Simulation summary

Task: estimate the HSE06 result for the (010) surface of monoclinic As2Ga5PSb2 (space group Cm) (4.1 Å film).
Answer: theoretical smallest direct gap 2.157 eV

Q: What does r2SCAN give for orthorhombic Fe2Pb3V (space group Cmmm)?
A: The net magnetic moment is 1.15 μB per atom.

Q: What does HSE06 give for the (010) surface of monoclinic AuBaS3Sc (space group P21/m) (5.9 Å film)?
A: The theoretical smallest direct gap is 2.226 eV.

Q: What does TASK give for orthorhombic AgAlMg6 (space group Fmmm)?
A: The density of states within about 0.4 eV of the Fermi level is 0.333 states/eV per atom.